DFT results

| compound | case | functional | remark | result |
|---|---|---|---|---|
| the reaction Cu(acac)2* → Cu(acac)* + acac* on Al-terminated θ-CuAl2(001) precovered with 21.9 Cu per nm² | 1.83 nm² cell, acac: acetylacetonate | RPBE//rev-vdW-DF2 | the barrier may be far too high, as the path may not begin at the reactant's lowest pose; the surface itself rearranges; counts from the reactant's rearranged layer; the layer is metastable; the top lies below the separated reactants or products | E_TS − E(gas-phase reactant) -0.90 eV |
| the reaction Ru(C2H5)Cp(CO)2* → Ru(CH3CH)Cp(CO)2* + H* on Ru(0001) precovered with 3.8 NH per nm² | 1.59 nm² cell | RPBE//rev-vdW-DF2 | - | E_TS − E(gas-phase reactant) 0.97 eV; transition-state destabilisation relative to the clean surface, both energies referenced to the gas (positive = less stable) 0.85 eV |
| RhCl(PF3)2(a) → RhCl(PF3)(a) + PF3(a) on Rh(111) precovered with 3.8 × 10¹⁴ NH/cm² | 1.57 nm² cell | r2SCAN+rVV10//rev-vdW-DF2 | the same calculation in rev-vdW-DF2 missed its lab check on clean surfaces' barriers; the slab's lower magnetic state isn't used | E_TS − E(gas-phase reactant) -3.48 eV; transition-state destabilisation relative to the clean surface, both energies referenced to the gas (positive = less stable) 0.19 eV |
| reaction Ir(EtCp)(cod)* → Ir(cod)* + (EtCp)* on Ir(111) precovered with 5.0 O per nm² | 1.61 nm² cell, cod: 1,5-cyclooctadiene | RPBE//rev-vdW-DF2 | any barrier to entering the layer is left out; the saddle is mainly another motion than the bond's breaking | E_TS − E(gas-phase reactant) 1.77 eV |
| the reaction CH3CH(CH3)CH3* → CH3C(CH3)CH3* + H* on Hf/N-terminated HfN(100) | - | RPBE//rev-vdW-DF2 | the program warned about an electronic state | E_TS − E(gas-phase reactant) 2.02 eV |
| the reaction Si2H6* → 2 SiH3* on Mo/Si-terminated tetragonal MoSi2(110) | - | optB88-vdW//rev-vdW-DF2 | the same calculation in rev-vdW-DF2 missed its lab check; it probably has a faster way to split | E_TS − E(gas-phase reactant) -1.56 eV |
| the reaction NH3* → NH2* + H* on Mo(110) precovered with 1.7 C6H6 per nm² | 1.75 nm² cell | RPBE//rev-vdW-DF2 | any barrier to entering the layer is left out | E_TS − E(gas-phase reactant) 0.44 eV |
| reaction NbH3Cp2* → NbH2Cp2* + H* on Si-terminated NbSi2(10-12) precovered with 4.9 I per nm² | 2.05 nm² cell | RPBE//rev-vdW-DF2 | the barrier may be far too high, as the path may not begin at the reactant's lowest pose; the layer rearranges into a higher form than its reference, and a lower one may exist | E_TS − E(gas-phase reactant) 3.18 eV; transition-state destabilisation relative to the clean surface, both energies referenced to the gas (positive = less stable) 2.56 eV |
| SiHI3_ad → SiHI2_ad + I_ad on IrSi (011) (Si-terminated, axes b < a < c) | - | rev-vdW-DF2 | this method missed its lab check; it probably has a faster way to split; a reactant or product has no intact minimum | E_TS − E(gas-phase reactant) -0.73 eV |
| reaction tmeda* → CH3N(CH2)CH2CH2N(CH3)CH3* + H* on Al/Co-terminated CoAl(110) | tmeda: tetramethylethylenediamine | RPBE//rev-vdW-DF2 | - | E_TS − E(gas-phase reactant) 1.05 eV |
| the reaction Ti(N(CH3)2)2Cl2* → Ti(N(CH3)2)2Cl* + Cl* on Si-terminated C54-TiSi2(111) | - | RPBE//rev-vdW-DF2 | - | E_TS − E(gas-phase reactant) 1.08 eV |
| reaction Ni(CH2CHCH2)(Cp)* → Ni(cyclo[CCHCHCHCH])(CH2CHCH2)* + H* on Al/Ni-terminated NiAl(110) precovered with 3.2 I per nm² | 0.94 nm² cell | RPBE//rev-vdW-DF2 | - | E_TS − E(gas-phase reactant) 1.75 eV; transition-state destabilisation relative to the clean surface, both energies referenced to the gas (positive = less stable) 0.25 eV |
| decomposition of chemisorbed or physisorbed CH3CHCH2 to surface-bound CH3CHCH and H on N/Ti-terminated TiN(100) | - | RPBE//rev-vdW-DF2 | - | E_TS − E(gas-phase reactant) 1.55 eV |
| decomposition of surface-bound SiClF3 to SiClF2* and F* on Ru/Si-terminated CsCl-type RuSi (110) | - | RPBE//rev-vdW-DF2 | the saddle is mainly another motion than the bond's breaking | E_TS − E(gas-phase reactant) 1.51 eV |
| reaction AlH2(acac)* → AlH(acac)* + H* on Ni(111) | acac: acetylacetonate | r2SCAN+rVV10//rev-vdW-DF2 | the same calculation in rev-vdW-DF2 missed its lab check | E_TS − E(gas-phase reactant) -2.48 eV |
| SiI3CH3_ad → SiI2CH3_ad + I_ad on PtSi (011) (Si-terminated, axes b < a < c) | - | RPBE//rev-vdW-DF2 | - | E_TS − E(gas-phase reactant) 0.63 eV |
| Cl loss from adsorbed ScCl3 to give ScCl2* and Cl* on the Al/Sc termination of Al3Sc(111) in the presence of preadsorbed Sc (10.3 atoms nm⁻²) | 1.16 nm² cell | optB88-vdW//rev-vdW-DF2 | the same calculation in rev-vdW-DF2 missed its lab check on clean surfaces' barriers | E_TS − E(gas-phase reactant) -4.03 eV; transition-state destabilisation relative to the clean surface, both energies referenced to the gas (positive = less stable) -1.69 eV |
| splitting of surface-bound SiCl3N(C(CH3)(NCH3))(CH3) into surface-bound SiCl2N(C(CH3)(NCH3))(CH3) and one Cl adatom on the NiSi2(111) slab terminated by silicon | - | r2SCAN+rVV10//rev-vdW-DF2 | the same calculation in rev-vdW-DF2 missed its lab check; the saddle is mainly another motion than the bond's breaking | E_TS − E(gas-phase reactant) -0.39 eV |
| CH3CH2CH2CH3(a) → CH3CH2CH2CH2(a) + H(a) on the Al-terminated (110) face of Al3Ti | - | RPBE//rev-vdW-DF2 | - | E_TS − E(gas-phase reactant) 2.03 eV |